MgYScNi<sub>2</sub> (space group I-4m2, No. 119) was studied in DFT-HSE06, where its energy of formation equals -0.3 eV/atom.
MgCd<sub>2</sub>Se<sub>2</sub>Te (space group Imm2, No. 44) was studied in TM (remark: doubtful: it includes the strain energy of another functional's geometry), where its energy of formation equals -0.7 eV/atom.
Rb<sub>2</sub>SrCd<sub>2</sub>S<sub>4</sub> (space group C2/m, No. 12) (+2% (001) biaxial strain) was studied in DFT-PBEsol (remark: without LO-TO splitting), where its top optical phonon equals 287 cm-1.
Within DFT-PBEsol, Ba<sub>3</sub>La (space group Fm-3m, No. 225) is found to have a lowest optical phonon at the zone centre (negative if imaginary) of 60.60 cm⁻¹, an electron-phonon coupling constant λ of 0.332 and an electrons' mean free path at 300 K of 6.431 nm.
Within DFT-PBEsol, Ba<sub>3</sub>STe<sub>2</sub> (space group I4/mmm, No. 139) is found to have a volume of 39 Å³/atom.
Within DFT-HSE06, CdMgS<sub>2</sub> (space group Pmn2<sub>1</sub>, No. 31) (uniaxially strained by +2.4% along [001]) is found to have a theoretical band gap of 2.9 eV.
Within DFT-r2SCAN, BaSrAu4 (space group C2/m) is found to have a volume of 27 Å³/atom.
In<sub>4</sub>GeO<sub>8</sub> (space group C2/m, No. 12) was studied in DFT-PBEsol, where its static permittivity equals 18.